Calculated properties

Formula & Case & Theory & Remark & Result \\
\hline
amorphous InGaZnO4 of low density (5.24 g/cm³) & Ga atom (bonded to 4 O; 3.85 Å from the defect) at an O vacancy holding two H (charge +2; as one H on metal and a hydroxyl; the missing O was bonded to 2 Ga and 1 Zn; nearest metals Ga at 1.7 Å, Ga at 1.9 Å, In at 4.0 Å, Ga at 4.0 Å and Zn at 4.2 Å) & r²SCAN & such values missed their lab check; a learned potential made the glass & C_Q (e²qQ/h) of ⁷¹Ga -7.8 MHz; quadrupolar asymmetry parameter η_Q 0.33 \\
amorphous 3:2:1 indium-gallium-zinc oxide & Ga atom (bonded to 4 O at 1.80 to 1.88 Å), quenched, defect-free, sample ID 2 & HSE06 on r2SCAN geometries & such values missed their lab check; a learned potential made the glass & C_Q (e²qQ/h) of ⁷¹Ga 19.4 MHz \\
amorphous 2:2:1 indium-gallium-zinc oxide & Ga atom (bonded to 5 O; to 4 O without the defect; 2.35 Å from the defect) at interstitial H (charge -1; as a hydroxyl; nearest metals Ga at 2.3 Å, In at 2.5 Å, In at 2.7 Å, In at 2.9 Å and Zn at 3.2 Å) & LAK on r2SCAN geometries & such values missed their lab check; a learned potential made the glass; metals trap two of the electrons, and in HSE06 such forms are almost never as stable as charge +1 & C_Q (e²qQ/h) of ⁷¹Ga -19.2 MHz \\
amorphous In-Ga-Zn oxide (In:Ga:Zn = 1:2:1) & Ga atom (bonded to 4 O at 1.81 to 1.89 Å), defect-free, quenched sample 1 & LAK on r2SCAN geometries & such values missed their lab check; a learned potential made the glass & C_Q (e²qQ/h) of ⁷¹Ga 22.1 MHz \\
non-crystalline Ga-Zn oxide of metal composition Ga:Zn = 2:1 & Ga atom (bonded to 4 O at 1.82 to 1.87 Å) (the lower in coupling of 2 such), quenched, defect-free, sample ID 1 & r²SCAN & such values missed their lab check; a learned potential made the glass & C_Q (e²qQ/h) of ⁷¹Ga 14.4 MHz; quadrupolar asymmetry parameter η_Q 0.67 \\
amorphous 2:1:1 indium-gallium-zinc oxide & Ga atom (bonded to 4 O and 1 H; to 4 O without the defect; 1.78 Å from the defect) at an O vacancy holding two H (charge +2; as one H on metal and a hydroxyl; the missing O was bonded to 2 Ga and 1 Zn; nearest metals Ga at 1.8 Å, Ga at 1.9 Å, Zn at 2.1 Å, Ga at 2.5 Å and Ga at 3.7 Å) & HSE06 on r2SCAN geometries & such values missed their lab check; a learned potential made the glass & C_Q (e²qQ/h) of ⁷¹Ga 18.3 MHz \\
amorphous 1:4:1 indium-gallium-zinc oxide & Ga atom (with a share of the trapped electrons; neighbours O at 1.87, 1.89 and 2.08 Å; nearest metal Ga at 2.52 Å; 1.71 Å from the defect) at an O vacancy (charge 0; the missing O was bonded to 3 Ga; nearest metals Ga at 1.6 Å, Ga at 1.7 Å, Ga at 2.4 Å, Ga at 2.8 Å and Ga at 3.2 Å) & r²SCAN & such values missed their lab check; a learned potential made the glass & C_Q (e²qQ/h) of ⁷¹Ga 32.0 MHz; quadrupolar asymmetry parameter η_Q 0.72 \\
non-crystalline In-Ga oxide of metal composition In:Ga = 1:5 & Ga atom (bonded to 5 O and 1 H; to 6 O without the defect; 1.98 Å from the defect) at an O vacancy holding one H (charge -1; as H on metal; the missing O was bonded to 3 Ga; nearest metals Ga at 1.9 Å, Ga at 2.0 Å, Ga at 2.6 Å, Ga at 3.2 Å and Ga at 3.4 Å) & HSE06 on r2SCAN geometries & such values missed their lab check; a learned potential made the glass; metals trap two of the electrons, and in HSE06 such forms are almost never as stable as charge +1 & C_Q (e²qQ/h) of ⁷¹Ga 27.6 MHz \\
amorphous 4:2:3 indium-gallium-zinc oxide & Ga atom (bonded to 4 O; 3.16 Å from the defect) at interstitial H (charge +1; as a hydroxyl; nearest metals In at 2.7 Å, Ga at 2.7 Å, In at 2.8 Å, In at 2.8 Å and Ga at 3.2 Å) & LAK on r2SCAN geometries & such values missed their lab check; a learned potential made the glass & C_Q (e²qQ/h) of ⁷¹Ga 15.5 MHz \\
non-crystalline Ga-Zn oxide of metal composition Ga:Zn = 1:2 & Ga atom (bonded to 4 O; 3.85 Å from the defect) at an O vacancy holding two H (charge 0; as two H on metals; the missing O was bonded to 1 Ga and 3 Zn; nearest metals Zn at 1.6 Å, Ga at 1.9 Å, Zn at 1.9 Å, Zn at 3.0 Å and Zn at 3.2 Å) & HSE06 on r2SCAN geometries & such values missed their lab check; a learned potential made the glass & C_Q (e²qQ/h) of ⁷¹Ga 13.2 MHz \\
amorphous 1:3:2 indium-gallium-zinc oxide & Ga atom (bonded to 5 O; 2.63 Å from the defect) at interstitial H (charge +1; as a hydroxyl; nearest metals Zn at 2.4 Å, Zn at 2.5 Å, In at 2.6 Å, Ga at 2.6 Å and In at 2.7 Å) & HSE06 on r2SCAN geometries & such values missed their lab check; a learned potential made the glass & C_Q (e²qQ/h) of ⁷¹Ga -9.0 MHz \\
amorphous form of Ga2O3 & Ga atom (bonded to 4 O at 1.86 to 1.90 Å), quenched, defect-free, sample ID 1 & HSE06 on r2SCAN geometries & such values missed their lab check; a learned potential made the glass & C_Q (e²qQ/h) of ⁷¹Ga 14.8 MHz \\
non-crystalline In-Ga oxide of metal composition In:Ga = 1:1 & Ga atom (bonded to 4 O; 3.57 Å from the defect) at an O vacancy (charge +2; the missing O was bonded to 2 In and 1 Ga; nearest metals Ga at 2.5 Å, In at 2.5 Å, In at 2.6 Å, Ga at 2.7 Å and In at 3.4 Å) & r²SCAN & such values missed their lab check; a learned potential made the glass & C_Q (e²qQ/h) of ⁷¹Ga 26.8 MHz; quadrupolar asymmetry parameter η_Q 0.34 \\
amorphous In-Ga oxide (In:Ga = 2:1) & Ga atom (bonded to 6 O at 1.90 to 2.13 Å), defect-free, quenched sample 2 & HSE06 on r2SCAN geometries & such values missed their lab check; a learned potential made the glass & C_Q (e²qQ/h) of ⁷¹Ga 9.1 MHz \\
non-crystalline Ga-Zn oxide of metal composition Ga:Zn = 5:1 & Ga atom (bonded to 4 O at 1.84 to 1.87 Å) (the higher in coupling of 2 such), quenched, defect-free, sample ID 2 & LAK on r2SCAN geometries & such values missed their lab check; a learned potential made the glass & C_Q (e²qQ/h) of ⁷¹Ga 13.4 MHz \\
non-crystalline In-Ga oxide of metal composition In:Ga = 3:1 & Ga atom (bonded to 5 O at 1.92 to 2.10 Å), quenched, defect-free, sample ID 4 & LAK on r2SCAN geometries & such values missed their lab check; a learned potential made the glass & C_Q (e²qQ/h) of ⁷¹Ga 12.2 MHz \\
amorphous 2:1:2 indium-gallium-zinc oxide & Ga atom (bonded to 5 O at 1.84 to 2.12 Å), quenched, defect-free, sample ID 1 & r²SCAN & such values missed their lab check; a learned potential made the glass & C_Q (e²qQ/h) of ⁷¹Ga 18.2 MHz; quadrupolar asymmetry parameter η_Q 0.79 \\
amorphous 2:1:3 indium-gallium-zinc oxide & Ga atom (bonded to 4 O; 3.16 Å from the defect) at interstitial H (charge -1; as H on metal; nearest metals Zn at 1.6 Å, Zn at 1.9 Å, Zn at 2.8 Å, Zn at 3.0 Å and In at 3.1 Å) & HSE06 on r2SCAN geometries & such values missed their lab check; a learned potential made the glass; the structure isn't a minimum in HSE06; usually not the lowest form at this charge; the sign means little, as η is near 1 & C_Q (e²qQ/h) of ⁷¹Ga 6.7 MHz \\
amorphous 1:1:2 indium-gallium-zinc oxide & Ga atom (bonded to 4 O; 4.00 Å from the defect) at an O vacancy holding one H (charge +1; as H on metal; the missing O was bonded to 1 In and 2 Zn; nearest metals Zn at 1.8 Å, Zn at 1.9 Å, In at 2.8 Å, Zn at 2.8 Å and Zn at 3.3 Å) & HSE06 on r2SCAN geometries & such values missed their lab check; a learned potential made the glass; the sign means little, as η is near 1 & C_Q (e²qQ/h) of ⁷¹Ga 18.1 MHz \\
amorphous In-Ga-Zn oxide (In:Ga:Zn = 4:1:1) & Ga atom (bonded to 5 O at 1.87 to 2.00 Å), defect-free, quenched sample 3 & LAK on r2SCAN geometries & such values missed their lab check; a learned potential made the glass & C_Q (e²qQ/h) of ⁷¹Ga 14.5 MHz \\
amorphous Ga-Zn oxide (Ga:Zn = 1:1) & Ga atom (bonded to 4 O; 2.31 Å from the defect) at interstitial H (charge -1; as a hydroxyl; nearest metals Ga at 2.3 Å, Zn at 2.5 Å, Zn at 2.8 Å, Zn at 2.9 Å and Zn at 3.0 Å) & HSE06 on r2SCAN geometries & such values missed their lab check; a learned potential made the glass; metals trap two of the electrons, and in HSE06 such forms are almost never as stable as charge +1; includes a lasting rearrangement of the glass; the sign means little, as η is near 1 & C_Q (e²qQ/h) of ⁷¹Ga -12.9 MHz \\
amorphous In-Ga-Zn oxide (In:Ga:Zn = 2:3:1) & Ga atom (neighbours O at 1.95, 1.97, 1.97, 1.98, 2.02 and 2.07 Å; nearest metal Ga at 2.84 Å; 3.64 Å from the defect) at an O vacancy (charge +2; the missing O was bonded to 1 In and 2 Ga; nearest metals In at 2.1 Å, Ga at 2.3 Å, Ga at 2.5 Å, Ga at 2.6 Å and Ga at 3.5 Å) & HSE06 on r2SCAN geometries & such values missed their lab check; a learned potential made the glass; the sign means little, as η is near 1 & C_Q (e²qQ/h) of ⁷¹Ga -6.3 MHz; quadrupolar asymmetry parameter η_Q 0.91 \\
amorphous 3:1:2 indium-gallium-zinc oxide & Ga atom (bonded to 4 O; 3.25 Å from the defect) at an O vacancy (charge 0; the missing O was bonded to 1 In, 1 Ga and 2 Zn; nearest metals Ga at 1.7 Å, Zn at 1.8 Å, Zn at 1.9 Å, In at 2.6 Å and Ga at 3.3 Å) & HSE06 on r2SCAN geometries & such values missed their lab check; a learned potential made the glass & C_Q (e²qQ/h) of ⁷¹Ga -11.6 MHz \\
non-crystalline In-Ga oxide of metal composition In:Ga = 1:2 & Ga atom (bonded to 4 O; 3.67 Å from the defect) at an O vacancy holding one H (charge -1; as H on metal; the missing O was bonded to 4 In; nearest metals In at 2.0 Å, In at 2.1 Å, In at 2.2 Å, In at 2.8 Å and Ga at 3.3 Å) & r²SCAN & such values missed their lab check; a learned potential made the glass; metals trap two of the electrons, and in HSE06 such forms are almost never as stable as charge +1 & C_Q (e²qQ/h) of ⁷¹Ga 21.0 MHz; quadrupolar asymmetry parameter η_Q 0.19 \\
amorphous 3:1:1 indium-gallium-zinc oxide & Ga atom (bonded to 4 O; 3.87 Å from the defect) at interstitial H (charge -1; as H on metal; nearest metals In at 1.8 Å, In at 2.2 Å, Ga at 2.9 Å, In at 3.0 Å and Zn at 3.7 Å) & LAK on r2SCAN geometries & such values missed their lab check; a learned potential made the glass; usually not the lowest form at this charge; includes a lasting rearrangement of the glass & C_Q (e²qQ/h) of ⁷¹Ga -18.0 MHz \\